With r2SCAN-D4/SMD//B3LYP-D4 with no outer waters, we obtain for the aqueous complexation reaction [Fe(H2O)6]³⁺ + C3H3N2⁻ = [Fe(C3H4N2)(OH)(H2O)4]²⁺ + H2O (ligand, in any protonation state: imidazole) (remark: the same calculation in ωB97M-V/SMD missed its lab check; the method's mean absolute error on like measurements is 8.8 log units) a log10 of the binding constant at 25 °C of 31.7. With CCSD(T)//ωB97X-D3(BJ), we obtain for gaseous SbO(OH)2 (name: dihydroxooxoantimony) (remark: not checked against measurements) a vertical ionization energy of 10.58 eV, an adiabatic ionization energy (the cation is rearranged) of 9.24 eV, a vertical electron affinity of 3.10 eV, an adiabatic electron affinity of 3.50 eV and an anion vertical detachment energy of 3.79 eV. With DFT (PBEsol), we obtain for an Al_Si substitutional defect at the Σ5 (310)[001] symmetric tilt GB in NiSi2 (fluorite) (one solute atom per 0.92 nm²) (remark: not checked against measurements; the fracture surfaces are metastable; the cut leaves faces that lie above the crystal's plain ones) a Rice-Wang change in the work of separation per solute atom (negative if embrittling) (solute at its most stable site on either fracture surface) of 0.23 eV. Calculations on an F atom (in C5H6F3O2; bonded to C; one of 3 alike) of reacted trifluoroacetylacetone (enol) (turned into C5H6F3O2 (with H from the slab, on Si)) on hydrogen-passivated Si(100)-2×1 surface with a single H on every dimer atom (coverage 0.85 per nm²) with HSE06 ΔSCF on r2SCAN+rVV10 geometries (remark: not checked against measurements; other products may be lower) yield a core-level F 1s binding-energy shift (relative to F bonded to C in gaseous Htfac) of -1.72 eV. Calculations on Co(CH2CHCH2)(CO)3 + BH3 → CoH(CO)3 + BH2CH2CHCH2 (gas-phase ligand exchange) with transition-state theory with Eckart tunneling on r2SCAN-D4//ωB97X-D3(BJ) (remark: not checked against measurements) yield a log10 of the rate constant in cm³ molecule⁻¹ s⁻¹ (100 °C, high-pressure limit) of -21.8, a log10 of the rate constant in cm³ molecule⁻¹ s⁻¹ (200 °C, high-pressure limit) of -20.0, a log10 of the rate constant in cm³ molecule⁻¹ s⁻¹ (300 °C, high-pressure limit) of -18.8 and a log10 of the rate constant in cm³ molecule⁻¹ s⁻¹ (400 °C, high-pressure limit) of -18.0. Calculations on an isolated pair of neutral Ba and Pt atoms (lowest electronic state found, relative to the separate atoms) with scalar-relativistic ωB97M-V (remark: not checked against measurements; lacks spin-orbit coupling, which matters here) yield an interaction energy (1.2 Å apart) of 132.4 eV, an interaction energy (1.3 Å apart) of 82.75 eV, an interaction energy (1.4 Å apart) of 51.30 eV, an interaction energy (1.5 Å apart) of 31.13 eV, an interaction energy (1.6 Å apart) of 18.09 eV and an interaction energy (1.8 Å apart) of 4.300 eV. With B2GP-PLYP-D3(BJ)//ωB97X-D3(BJ), we obtain for the polar dissociation of an isolated InF(OH) molecule to InF⁺ and OH⁻ by electron impact (remark: not checked against measurements) a thermochemical threshold energy at 0 K of 9.75 eV. With rev-vdW-DF2, we obtain for the reaction CCHCHCHCCHC* → CHCCHCHCHC* + C* on Rh(211) (remark: not checked against measurements) a reaction energy (each species adsorbed separately) of -0.48 eV. With ωB97M-V//ωB97X-D3(BJ), we obtain for gaseous MoOClI (name: chloroiodooxomolybdenum) (remark: not checked against measurements; probably a little low, as the bonds to iodine come out too short) a vertical electron affinity of 2.22 eV and an anion vertical detachment energy of 2.39 eV. Calculations on FeSi-type cobalt monosilicide with optB88-vdW//rev-vdW-DF2 yield an energy of formation of -0.48 eV/atom. Measurements on CoSi (P213) find a formation enthalpy of -100.4 kJ/mol (298 K). Calculations on tetrakis(dimethylamido)hafnium adsorbed on a full inhibitor layer of butanethiol (bound by BuSH + OH* → C4H9S* + H2O; 3.3 per nm²), less one molecule per cell, on amorphous HfO2 surface bearing 6.7 OH groups per nm² (1.19 nm² cell, gas at 10 Pa) with transition-state theory on r2SCAN+rVV10 (remark: not checked against measurements; one patch of a glass that a learned potential made; with estimated vibrations) yield a log10 of the equilibrium fractional coverage by the intact molecule, ignoring reactions (250 °C) of -10.2. Calculations on hydroxylated anatase TiO2(001) (4.7 terminal OH per nm²) with adsorbed MoO2Cl2 (coverage 0.78 per nm², intact) with HSE06-D3//r2SCAN+rVV10 (remark: not checked against measurements; distant slab atoms move, so it may depend on the cell's size; the real surface's reconstruction is left out) yield an adsorption energy (negative if bound) of -1.35 eV. Calculations on the Cr + Sr system (two neutral atoms in free space) (lowest electronic state found, relative to the separate atoms) with scalar-relativistic ωB97M-V (remark: not checked against measurements) yield an interaction energy (1.2 Å apart) of 49.70 eV, an interaction energy (1.3 Å apart) of 32.56 eV, an interaction energy (1.4 Å apart) of 21.54 eV, an interaction energy (1.5 Å apart) of 14.46 eV, an interaction energy (1.6 Å apart) of 9.956 eV and an interaction energy (1.8 Å apart) of 5.242 eV. With rev-vdW-DF2, we obtain for CHNH adsorbed on Al-terminated Al3Ti(110) a work function change on adsorption (one adsorbate per 1.4 nm²) of -0.19 eV and a highest harmonic wavenumber of the adsorbate of 3302 cm-1. With hybrid DFT (HSE06), we obtain for Sc incorporated on the Si sublattice (Sc_{Si}) in alpha-quartz silicon(IV) oxide (net spin 1 μB at charge 0 and 0 μB at charge -1) (remark: such energies were too low in their lab check) a vertical emission energy if radiative (electron capture at charge 0) of 4.91 eV, a vertical photoionization energy (electron release from charge -1) of 7.23 eV, a vertical emission energy if radiative (hole capture at charge -1) of 0.59 eV and a vertical photoionization energy (hole release from charge 0) of 2.91 eV. Calculations on an O atom (neighbours In at 2.17 Å (which has 6 O), In at 2.20 Å (6 O), In at 2.35 Å (6 O), In at 2.36 Å (5 O); 3.47 Å from the defect) at an O vacancy holding one H (charge -1; as H on metal; the missing O was bonded to 4 In; nearest metals In at 1.8 Å, In at 2.0 Å, In at 2.6 Å, In at 2.8 Å and In at 3.4 Å) in amorphous phase of In-Ga-Zn-O with 4:1:1 cation stoichiometry with DFT (r2SCAN) (remark: such values missed their lab check; a learned potential made the glass; it may ionize in a larger cell; metals trap two of the electrons, and in HSE06 such forms are almost never as stable as charge +1) yield a quadrupole coupling C_Q of ¹⁷O of 2.14 MHz and a field-gradient asymmetry η of 0.78.